DFT results

| Formula | Symmetry | Method | Result |
|---|---|---|---|
| Ca4Cd3ZnHf8O24 | Pm | r²SCAN | crystallographic density D_x 7.87 g/cm³; energy relative to competing phases 16 meV atom⁻¹; cohesive energy per atom 6.52 eV atom⁻¹ |
| mercury tungsten oxide HgWO4 | Pbcn | HSE06 | theoretical bandgap energy 3.6 eV |